Computed values

Compound	Space group	Case	Theory	Remark	Ionization potential (IP) [eV]
ZrTiTe₃	P2₁/m	(010) facet, 7.6 Å film	HSE	doubtful: this k-mesh is coarse for a metal	4.84
TlCdBr₃	Pnma	(001) facet, 15.2 Å film	SG4	-	6.15
RbBS₂	R-3c	(10-11) facet, 11.2 Å film	MS1	-	5.13
Ba₂SnBi₂	Cmc2₁	(100) facet, 9.4 Å film	HSE	-	3.14
GeSiN2O	Cc	(010) surface, 8.5 Å film	HSE	-	7.41
RbI₃	Pnma	(001) facet, 14.7 Å film	LDA	-	6.25
TiP₂S₆	R3	2D sheet, 2 layers	HSE06+D3	-	7.03
SrZrPdTe₃	P2₁/m	(010) facet, 8.2 Å film	LDA	-	4.62
InGaSb₂	Pmc2₁	(010) facet, 7.7 Å film	HISS	-	5.03
Ag2TlAsS4	I222	(001) surface, 12.1 Å film	WC	-	5.27
Sc₂CSe	R3m	(11-20) facet, 5.6 Å film	LDA	-	3.56
Cd₄ZnS₃Se₂	Cm	(010) facet, 8.2 Å film	HSE	-	6.47